Simulation summary

Within LAK on r2SCAN geometries, a Zn atom (bonded to 4 O; 2.77 Å from the defect) at an O vacancy (charge 0; the missing O was bonded to 1 Ga and 2 Zn; nearest metals Zn at 1.6 Å, Zn at 1.6 Å, Ga at 2.4 Å, Zn at 2.7 Å and Zn at 2.8 Å) in amorphous GaZnO_x (Ga/Zn = 1/5) (remark: such values missed their lab check; a learned potential made the glass) is found to have a QCC C_Q for Zn-67 of 19.9 MHz.